a freestanding ZrO$_{2}$ membrane with (010) faces and 6 cation layers, derived from the centrosymmetric Pbcn polymorph (indexed with a = 5.0 Å, b = 5.6 Å, c = 5.2 Å, coverage of 2 H$_{2}$O per 26 Å² on each surface) was studied in r2SCAN+rVV10 (remark: not checked against measurements; the Pbcn crystal isn't quite a minimum; it may have no barrier to the lower form; only metastable), where its average Bader charge on the cations of cation plane 1, counting inwards from the surface (mean of the two sides) equals 2.69 e, its average Bader charge on the cations of cation plane 2, counting inwards from the surface (mean of the two sides) equals 2.69 e and its average Bader charge on the cations of cation plane 3, counting inwards from the surface (mean of the two sides) equals 2.69 e.
a free-standing (010) slab of polar orthorhombic (Pca21) Hf$_{0.5}$Zr$_{0.5}$O$_{2}$ with 6 cation layers (unpassivated surfaces, 1×2 in-plane supercell, polar direction c, Hf and Zr ordered in alternate layers) was studied in r2SCAN+rVV10 (remark: not checked against measurements; it may have no barrier to the lower form; only metastable), where its avg. cation Bader charge, cation layer no. 1 from higher-vacuum-level surface equals 2.59 e, its avg. cation Bader charge, cation layer no. 2 from higher-vacuum-level surface equals 2.66 e, its avg. cation Bader charge, cation layer no. 3 from higher-vacuum-level surface equals 2.67 e, its avg. cation Bader charge, cation layer no. 4 from higher-vacuum-level surface equals 2.67 e, its avg. cation Bader charge, cation layer no. 5 from higher-vacuum-level surface equals 2.66 e and its avg. cation Bader charge, cation layer no. 6 from higher-vacuum-level surface equals 2.58 e.
Within r2SCAN+rVV10, an unsupported 6-cation-layer slab model of the rutile (P42/mnm) GeO$_{2}$ (100) surface ((2×2) cell, 3 H$_{2}$O(ads)/51 Å² on each side) (remark: not checked against measurements) is found to have an average Bader charge on the cations of cation plane 1, counting inwards from the surface (mean of the two sides) of 2.51 e, an average Bader charge on the cations of cation plane 2, counting inwards from the surface (mean of the two sides) of 2.59 e and an average Bader charge on the cations of cation plane 3, counting inwards from the surface (mean of the two sides) of 2.59 e.